Computed values

1. bare CoSi2(111) slab whose topmost trilayer is Si–Co–Si, surface Si atom (bonded to 3 Co and 2 Si, and to Cl and Nb of the adsorbate; level with the adsorbate-free surface's top heavy atom; one of 2 alike) beside reacted NbCl5 (split into Cl3Nb (on Co and Si) and 2 × Cl (on Si)), surface coverage 0.91 nm⁻²: PBEsol ΔSCF on r2SCAN+rVV10 geometries (remark: its lab check passed, but had no case like this; other products may be lower) binding energy of the Si 2p3/2 photoemission line (zero at the Fermi level, calibrated using one measured line) 99.76 eV, Si 2p3/2 binding energy shift relative to the substrate peak 0.18 eV
2. sphalerite-type AlN with Zn and W occupying 12.5% and 4.17% of the cation sublattice, respectively, fully relaxed Al40Zn6W2N48 supercell, one special quasi-random structure: r2SCAN (remark: not checked against measurements) lattice constant a 4.418 Å
3. hydroxylated m-HfO2(-111) with 2.3 terminal and 2.3 bridging OH groups per nm², band of the bend of OH bonded to two Hf (the higher in wavenumber of 2 such; 2 modes per cell) at the reacting site before the step O-H* + SiH3(NSi2H6) → O-SiH3* + disilazane, 1.3 nm² supercell: r2SCAN+rVV10 (remark: not checked against measurements) infrared band strength per cell for out-of-plane polarisation 2.0 km/mol
4. loss of one H atom from adsorbed CH3OH to the Mo(110) surface, leaving CH3O* and H*, at a chlorine precoverage of 8.9 atoms per nm², 1.12 nm² surface supercell: optB88-vdW//rev-vdW-DF2 (remark: not checked against measurements; the layer rearranges into a higher form than its reference, and a lower one may exist) ΔE_rxn (species adsorbed separately) -0.69 eV
5. La2Si2O7 with an amorphous structure, one triplet O2 molecule, min.-energy site, 1 cell, d(center–nearest atom) = 2.81 Å in pristine glass, min. contact d(O···O) = 2.65 Å: PBE0-D3(BJ) on r2SCAN+rVV10 geometries (remark: not checked against measurements; a learned potential made the glass; the search can miss sites where the gas takes an electron or reacts) binding energy of the dissolved species in the host (free gas as zero, negative if bound) -0.05 eV
6. SrF2(111), reaction Sr* + 2 F* + 2 CH3OH(g) → Sr vacancy + Sr(OCH3)2(g) + 2 HF(g) at a top Sr atom (originally bonded to 7 F), surface unit cell of 1.29 nm²: RPBE//r2SCAN+rVV10 (remark: r2SCAN+rVV10 missed its lab check on which materials etch) total reaction energy per atom removed 6.51 eV
7. m-zirconium dioxide, Y-on-Zr substitution next to a Cl-on-O substitution, charge -1, spin 1/2, on the O site with 3 Zr at a mean 2.09 Å, about C1 symmetry, nucleus: Zr with 6 O at 2.09 to 2.29 Å and 1 Cl at 2.46 Å, with the most spin: r2SCAN on HSE06 geometries (remark: hardly checked against measurements for such a metal; the orbital term is left out, and may be large; the isotropic part lacks core polarization; in a test radical the isotropic part was over 25% off the all-electron value) ⁹¹Zr anisotropic hyperfine coupling constant b (A∥ = a + 2b) 8.26 MHz
8. gas-phase reaction CoCp(CO) + Si(OOH)(OSiH3)3 → CoH(OOSi(OSiH3)3)Cp(CO), second reactant: a molecular model of a hydroperoxide; surface modeled: silica: PBE0-D3(BJ)//ωB97X-D3(BJ) (remark: not checked against measurements) Δ‡H at 298 K (singlet PES, referenced to separated reactants) 67.0 kJ/mol